Simulation summary

With PET-OMat-S (machine-learned potential), we obtain for orthorhombic MoW3Ta(010) surface (Fmm2) (slab thickness = 6.7 Å) a surface energy per unit area of 3.0 J/m².
Calculations on zinc-blende SiGe (F-43m) with GGA-PBE yield a calculated energy gap of 0.6 eV. Experimentally, Si0.5Ge0.5 (alloy, amorphous) has an optical gap of 1.45 eV (film, hydrogenated a-Si,Ge:H, about 50 at.% Ge, glow discharge, Tauc plot).